Simulation summary

With DFT-r2SCAN, we obtain for Ta2MoN2 (space group P4/nmm) a density of 13.84 g/cm³, an energy above competing phases of 136 meV/atom, a cohesive energy of 7.18 eV/atom and a states at Fermi level of 0.32 per eV per atom.

Calculations on Ni4ZnGa3 (space group R3, no. 146) with DFT-r2SCAN yield a density of 8.69 g/cm³, an energy above competing phases of 48 meV/atom, a cohesive energy of 3.90 eV/atom and a states at Fermi level of 0.58 per eV per atom.

Calculations on Tb5Ge3C (space group P6_3/mcm, no. 193) with DFT-r2SCAN yield a density of 8.31 g/cm³, an energy above competing phases of 32 meV/atom and a states at Fermi level of 0.76 per eV per atom.

With DFT-PBEsol, we obtain for NbPSe (space group Immm, no. 71) a density of 6.60 g/cm³, an energy above competing phases of 27 meV/atom and a states at Fermi level of 0.44 per eV per atom.